{"compound": "Nb1 Ru4 Ta3", "space_group": "I4/mmm", "method": "r2SCAN meta-GGA", "mean atomic volume [Å³ per atom]": 16}
{"compound": "Ni1 Pt2", "space_group": "Cmcm", "method": "r2SCAN meta-GGA", "mean atomic volume [Å³ per atom]": 14}
{"compound": "Ge1 Pd1 S1", "space_group": "Pca2_1", "system": "under biaxial strain of -0.75% in the (010) plane", "method": "r2SCAN meta-GGA", "mean atomic volume [Å³ per atom]": 17}
{"compound": "Nb3 P4 Ta1", "space_group": "P2_1/m", "system": "at 3 gigapascals", "method": "DFT (PBEsol)", "mean atomic volume [Å³ per atom]": 16}
{"compound": "Co2 Ge3 Pt5 Si5", "space_group": "R3m", "method": "PET-OMat-S (machine-learned potential)", "mean atomic volume [Å³ per atom]": 16}
{"compound": "La1 Pb1 Ru1", "space_group": "P4/nmm", "method": "r2SCAN meta-GGA", "mean atomic volume [Å³ per atom]": 26}
{"compound": "In1 Li2 Ni1", "space_group": "F-43m", "method": "PET-OMat-S (machine-learned potential)", "mean atomic volume [Å³ per atom]": 15}
{"compound": "Hg1 Pb1 Se4 Zn2", "space_group": "P3m1", "method": "vdW-DF-cx", "mean atomic volume [Å³ per atom]": 28}
{"compound": "Sr2RuAlO6", "space_group": "Fm-3m", "method": "DFT (PBEsol)", "remark": "not the ground state", "mean atomic volume [Å³ per atom]": 11}
{"compound": "Ga2 N8 Sc3 Y3", "space_group": "R3m", "method": "r2SCAN meta-GGA", "mean atomic volume [Å³ per atom]": 12}
{"compound": "Ba2 F2 Li2 S1 Te1", "space_group": "P4mm", "method": "rev-vdW-DF2", "mean atomic volume [Å³ per atom]": 22}
{"compound": "Au1 Ga1 Sc1", "space_group": "Imm2", "method": "DFT (PBEsol)", "mean atomic volume [Å³ per atom]": 18}
{"compound": "Au2 Ge1 Se4 Zn1", "space_group": "Pmn2_1", "method": "HSE06 hybrid DFT", "mean atomic volume [Å³ per atom]": 26}
{"compound": "MgCdHg2Se4", "space_group": "R3m", "system": "R3m order with 40% unlike pairs", "method": "HSE06 hybrid DFT", "mean atomic volume [Å³ per atom]": 29}
{"compound": "As4 Bi5 Te1", "space_group": "Immm", "method": "DFT (PBEsol)", "mean atomic volume [Å³ per atom]": 28}
{"compound": "Rb2CoF4", "space_group": "I4/mmm", "system": "+1% uniaxial strain along [110]", "method": "PET-OMat-S (machine-learned potential)", "mean atomic volume [Å³ per atom]": 18}